DFT results

rhombohedral TlKCl2 (R3m, No. 160), barium-on-potassium substitution, site fraction 1/7
functional: LC-ωPBE
remark: doubtful
calculated maximum gap around the Fermi energy: 5.349 eV